- CaO6I2 (C2/c): DFT-r2SCAN (remark: doubtful) hole effective mass (harmonic mean over directions) 1.833 mₑ
- Y3AlO6 (R3, rhombohedral), at 9 GPa: AM05 (remark: doubtful) hole effective mass (harmonic mean over directions) 2.071 mₑ
- Ga3AlPAs3 (P3m1): DFT-PBEsol hole effective mass (harmonic mean over directions) 0.161 mₑ
- RbKC2O2 (Cmcm): DFT (LDA) (remark: doubtful) hole effective mass (harmonic mean over directions) 2.547 mₑ
- C2H18CdN2O12S2 (P-1, triclinic), at 0.5 GPa: r2SCAN+D3(BJ) hole effective mass (harmonic mean over directions) 3.685 mₑ
- Pb2AlNbO6 (Fm-3m, cubic): WC hole effective mass (harmonic mean over directions) 0.422 mₑ
- B6NP5 (Pmm2), +3% biaxial strain in the (001) plane: DFT-PBEsol hole effective mass (harmonic mean over directions) 0.306 mₑ, median optical transition energy 5.915 eV, energy relative to the unstrained structure 22.73 meV atom⁻¹, mean in-plane stress σ_∥ (positive = tensile) 11.11 GPa
- CsCdAs3O6 (R3): DFT (LDA) (remark: doubtful) hole effective mass (harmonic mean over directions) 1.067 mₑ
- InSiTe3, sheet, strained +1.5% along both in-plane axes: DFT (LDA) hole effective mass (harmonic mean over directions) 0.303 mₑ, energy relative to the unstrained structure 3.778 meV atom⁻¹, mean in-plane 2D stress (positive = tensile) 1.047 N/m
- Al3GaO4 (C2): vdW-DF3-opt2 hole effective mass (harmonic mean over directions) 1.198 mₑ
- Bi2CuAgO4 (P-6m2, hexagonal): DFT-r2SCAN hole effective mass (harmonic mean over directions) 1.596 mₑ, Voigt–Reuss–Hill shear modulus 18.91 GPa, VRH-averaged elastic modulus E 53.48 GPa, elastic constant C11 132.5 GPa, elastic constant C12 67.93 GPa
- Cu2NbVO6 (R3, rhombohedral), -4.5% [0001] uniaxial strain: DFT-r2SCAN (remark: doubtful) hole effective mass (harmonic mean over directions) 2.984 mₑ
- chalcopyrite CuBSe2 (I-42d): SCAN hole effective mass (harmonic mean over directions) 0.411 mₑ
- C14H18Ag2Cl4N2 (C2/m, monoclinic): TASK (remark: doubtful) hole effective mass (harmonic mean over directions) 7.124 mₑ
- Li2CuPS4 (Pc, monoclinic), lattice fixed to that of Li2CuSbS4: DFT-PBEsol hole effective mass (harmonic mean over directions) 1.798 mₑ
- C28H10F8S4 (P21/c, monoclinic): r2SCAN+D3(BJ)+SOC (remark: doubtful) hole effective mass (harmonic mean over directions) 1.946 mₑ
- Al2Se5 (C2/m), at 3 GPa: DFT (LDA) hole effective mass (harmonic mean over directions) 0.733 mₑ
- CS2 (Pbcn, orthorhombic): r2SCAN+D3(BJ) hole effective mass (harmonic mean over directions) 1.199 mₑ
- C26H34N4 (P-1): SCC-DFTB+LJ (tight binding) (remark: doubtful) hole effective mass (harmonic mean over directions) 5.957 mₑ
- Ca2PbO4 (I4/mmm, tetragonal), lattice fixed to that of Ca2ZrO4: MGGAC hole effective mass (harmonic mean over directions) 0.622 mₑ
- Li7BiO6 (R3, rhombohedral): DFT-r2SCAN (remark: doubtful) hole effective mass (harmonic mean over directions) 2.921 mₑ
- Cd3Zn2Se2Te3 (R3m, rhombohedral), strained +6.75% in shear between [1-100] and [0001]: DFT-r2SCAN hole effective mass (harmonic mean over directions) 0.332 mₑ, energy relative to the unstrained structure 6.365 meV atom⁻¹, stress in shear 0.991 GPa
- Mg4TiSnO8 (P-1, triclinic), -1% (001) biaxial strain: DFT-r2SCAN (remark: doubtful) hole effective mass (harmonic mean over directions) 2.128 mₑ
- Mg2GaVO6 (R3, rhombohedral), lattice fixed to that of Mg2InVO6: DFT-PBEsol hole effective mass (harmonic mean over directions) 1.427 mₑ
- C18H14O2Se2 (P-1, triclinic), -0.75% (010) biaxial strain: r2SCAN+rVV10+SOC (remark: doubtful) hole effective mass (harmonic mean over directions) 1.319 mₑ
- scheelite ZrGeO4, strained +4.5% in shear between [100] and [001]: vdW-DF (remark: doubtful) hole effective mass (harmonic mean over directions) 1.490 mₑ
- AuCN (P6mm, hexagonal): rev-vdW-DF2 (remark: doubtful) hole effective mass (harmonic mean over directions) 0.521 mₑ
- CdSn2ZnO4 (Imm2, orthorhombic): r2SCAN+D3(BJ) hole effective mass (harmonic mean over directions) 0.623 mₑ
- PbHg2STe2 (Imm2, orthorhombic): mBEEF hole effective mass (harmonic mean over directions) 0.711 mₑ
- Sr2CaNAs (Imma, orthorhombic): DFT-HSE06 hole effective mass (harmonic mean over directions) 0.286 mₑ
- SnBi4S7 (Cm, monoclinic), ε = -4.5% along [100], all other strain components zero: DFT-r2SCAN hole effective mass (harmonic mean over directions) 0.351 mₑ, energy relative to the unstrained structure 10.23 meV atom⁻¹, uniaxial stress (+ tensile, − compressive) -2.827 GPa
- TlH2N (P21/m), +1% biaxial strain in the (001) plane: r2SCAN-L (remark: doubtful: a label or description may not fit the structure that was computed) hole effective mass (harmonic mean over directions) 0.837 mₑ